First-principles data

## reaction Ti(CH3)Cl3* → Ti(CH3)Cl2* + Cl* on Al-terminated γ-TiAl(110) precovered with 17.5 Al per nm², surface cell area 1.37 nm²
rev-vdW-DF2 results
remark: DFT didn't follow the whole path
breaking Ti-Cl bond distance at the TS: 2.29 Å
modulus of the imaginary harmonic frequency of the transition structure on a rigid slab: 38 1/cm
q$_{Bader}$(ads) at the TS: -0.41 e
ZPE correction to the forward barrier: -0.02 eV

## clean GaN(10-10), surface Ga atom (bonded to 3 N, and to C of the adsorbate; 0.2 Å above the adsorbate-free surface's top heavy atom) beside reacted SiHMe3 (split into C2H7Si (on N) and CH3 (on Ga)), surface coverage 1.01 nm⁻²
PBEsol ΔSCF on r²SCAN+rVV10 geometries results
remark: its lab check passed, but had no case like this; other products may be lower
XPS chemical shift of Ga 2p3/2 from the substrate component: 0.29 eV

## intermediate in the aqueous cleavage of the Si-H bond of Si(OH)-H on an edge of a ten-atom cage cut from silicon and capped with H, as on a (100) face (a cluster model of silicon) by OH⁻ with N(CH3)4⁺, 3 further explicit waters, etchant at 1 mol/L, its parts already together, associative path; at this point: adduct
ωB97M-V/SMD//B3LYP-D4 results
Wiberg bond index (WBI) for the Si-H bond to the departing group: 0.84
intrinsic atomic orbital (IAO) charge on the Si center: 0.96 e
charge of the departing H atom in the intrinsic atomic orbital basis: -0.20 e

## amorphous Ga$_2$O$_3$, O atom (bonded to 3 Ga; 3.13 Å from the defect) at an O vacancy with one H 2.5 Å away (charge -1; as H on metal; the missing O was bonded to 3 Ga; the metals nearest to the vacant site are Ga at 1.1 Å, Ga at 1.6 Å, Ga at 2.5 Å, Ga at 3.1 Å and Ga at 3.4 Å)
LAK on r²SCAN geometries results
remark: such values missed their lab check; a learned potential made the glass; metals trap two of the electrons
¹⁷O quadrupole coupling C_Q (eQV_zz/h): 5.86 MHz

## gaseous YH2(OH), name: dihydrido(hydroxo)yttrium
G0W0@ωB97X-D3(BJ)//ωB97X-D3(BJ) results
remark: not checked against measurements
negative of the energy of occupied level 1 relative to vacuum, counted from the highest, degenerate levels grouped: 9.1 eV
negative of the energy of occupied level 2 relative to vacuum, counted from the highest, degenerate levels grouped: 9.9 eV
negative of the energy of occupied level 3 relative to vacuum, counted from the highest, degenerate levels grouped: 12.0 eV
negative of the energy of occupied level 4 relative to vacuum, counted from the highest, degenerate levels grouped: 16.4 eV
negative of the energy of occupied level 5 relative to vacuum, counted from the highest, degenerate levels grouped: 29.5 eV
negative of the energy of occupied level 6 relative to vacuum, counted from the highest, degenerate levels grouped: 32.8 eV

## C-type yttrium(III) oxide, yttrium-site vanadium, charge -1, spin 3/2, on the Y site with 6 O at a mean 2.28 Å, about S6 symmetry, nucleus: Y with 6 O at 2.23 to 2.33 Å, 3.45 Å from the atom with the most spin, mean of 6 alike
PBEsol on HSE06 geometries results
remark: hardly checked against measurements for such a metal; the isotropic part lacks core polarization
⁸⁹Y Fermi contact coupling a$_{iso}$: -1.46 MHz
A$_{dip}$(⁸⁹Y) (A∥ = A$_{iso}$ + 2A_dip): -0.09 MHz

## oxidative attack of H$_2$O$_2$ on the Ge–Si bond of the Ge(SiH$_3$)$_2$(OH)–SiH$_3$ cluster model of SiGe in water, 3 additional explicit water molecules, 1 M etchant, stepwise oxidation
PBE0-D3(BJ)/SMD//B3LYP-D4 results
remark: this method missed its lab check; in ωB97M-V/SMD it lies below a neighboring minimum, so is no barrier from that side
Gibbs free energy of the first transition state (Si-O bond formation and 2 H transfers) relative to the separated reactants at 25 °C: 68.7 kJ mol⁻¹
Gibbs energy ΔG of transition state 2 (transfer of hydrogen) relative to the infinitely separated reactants at 25 °C: 68.7 kJ mol⁻¹

## the aqueous cleavage of the Si-O bond of Si(OH)2F-OSiH3 (a cluster model of SiO2) by two HF, 3 further explicit waters, etchant at 1 mol/L, its parts already together, a second alternative to the lowest path found, associative path
DLPNO-CCSD(T)/CBS//B3LYP-D4 plus ωB97M-V/SMD solvation results
remark: this method missed its lab check
Gibbs free energy barrier at 25 °C (largest rise from the reactants or any preceding minimum): 59.3 kJ mol⁻¹

## Ni$_2$Al$_3$ (#164), V_Al–Cl complex, lowest of the inequivalent Al sites, Cl neighbours 3×Al and 1×Ni, host Ni off-lattice
RPBE on rescaled r²SCAN geometries results
remark: not checked against measurements; the lowest interstitial has a host atom off its site, which may take a high barrier to reach; in the undisturbed crystal it would dissolve less, bind to vacancies much more strongly and perhaps move faster; includes the vacancy's move to another kind of site
binding energy E$_b$ between the vacancy and the Cl interstitial (zero-point vibrations omitted, positive if binding is favourable): 2.17 eV
Cl–vacancy binding energy (relative to interstitial Cl, positive for attraction, with r2SCAN ZPE correction): 2.17 eV

## CH$_2$CC(ads) → CHCC(ads) + H(ads) on Al/Cu-terminated θ-CuAl$_2$(101)
harmonic transition-state theory on optB88-vdW//rev-vdW-DF2 results
remark: the same calculation in rev-vdW-DF2 missed its lab check on barriers; the surface itself rearranges; the barrier may be far too high, as the path may not begin at the reactant's lowest pose
lg(k$_{fwd}$/s⁻¹) at 200 °C: -0.8
lg(k$_{fwd}$/s⁻¹) at 300 °C: 1.7
lg(k$_{fwd}$/s⁻¹) at 400 °C: 3.5
log10 of the backward rate constant in site⁻¹ s⁻¹ at 300 °C and unit coverages: 3.6

## Ti-doped polar orthorhombic HfO$_2$ (Pca2₁) with Ti on 12.5% of cation sites, (001) layer, 0% biaxial strain, one quasi-random Hf$_{28}$Ti$_4$O$_{64}$ structure, lowest polarization-inversion path found with no constraint on the path, 32 formula units
HSE06 on r²SCAN+rVV10 geometries results
theoretical energy gap (at the transition state): 4.61 eV

## gas-phase ion-pair formation e⁻ + SbCl2(NEtMe) → SbCl2⁻ + NEtMe⁺ (rearranged) + e⁻
CCSD(T)//ωB97X-D3(BJ) results
remark: not checked against measurements; a ground state's spin is unsure
thermochemical threshold at 0 K: 5.80 eV

## clean Ag(111) single-crystal surface, ordered monolayer of the thiol C11H25NS (R-SH → RS* + ½ H2, R = 11-aminoundecyl), 2-molecule cell, 3.97 molecules/nm²
rev-vdW-DF2 results
remark: not checked against measurements
work function of the unfunctionalized surface: 4.80 eV

## vacant Ge site near the boundary between GeO$_2$ and a Ge(001) substrate, 2.1 Å into the Ge from interface 1, Ge coordination 4
TASK results
remark: one site in one model; one charge is only metastable; includes a wider rearrangement of the stack; its rebonding leaves an atom further out short of a bond; not converged with the cell's size; the same calculation in HSE06 missed its lab check
thermodynamic transition level ε(-3/-4) relative to the Ge valence band maximum: 0.89 eV

## OH⁻-induced splitting of the Si–Si linkage in Si(SiH$_3$)$_2$F-SiH$_3$ (a molecular model of silicon) in water with N(CH$_3$)$_4$⁺ present, reactants plus 3 explicit H2O, preformed etchant complex conc. 1 M, associative mechanism
r²SCAN-D4/SMD//B3LYP-D4 results
remark: this method missed its lab check
Gibbs free energy barrier at 25 °C (largest rise from the reactants or any preceding minimum): 24.2 kJ mol⁻¹
log10 of the reaction rate per bond in 1/s from the Eyring equation at 25 °C with the preassociated etchant complex at 1 M: 8.5

## cubic diamond (carbon), $\mathrm{N_{i}}$ defect, total spin moment of 1 μB in the 0 charge state and 0 μB in the -1 charge state
r²SCAN results
remark: such energies were too low in their lab check
vertical PL energy, conduction band electron captured by the defect at q = 0: 0.81 eV
vertical electron photoionization energy of the defect in charge state -1: 0.92 eV
E$_{em}$ for hole capture at q = -1 (vertical, if radiative): 3.44 eV
vertical photoionization energy for hole emission from charge state 0: 3.55 eV